{"formula": "(11-20) ordered Mg0.25Cd0.75S0.5Se0.5 surface", "sg": "#160", "case": "d_slab = 4.2 Å", "xc": "AM05", "E_vac − E_CBM [eV]": 3.29}
{"formula": "RbH2OF", "sg": "Pnma", "case": "(010) surface, 4.1 Å film", "xc": "HSE06", "remark": "doubtful: the cells may differ in a second way, such as a distortion that only some of them made, so their differences needn't come from the stated change", "ionization energy [eV]": 7.42}
{"formula": "ScPt2Si", "sg": "Cmcm", "case": "(110) surface, 3.4 Å film", "xc": "mBEEF", "WF [eV]": 2.96}
{"formula": "(110) Cd1 K1 O2 Rb1 surface", "sg": "#107", "case": "d_slab = 11.3 Å", "xc": "r2SCAN", "ionization energy [eV]": 4.08}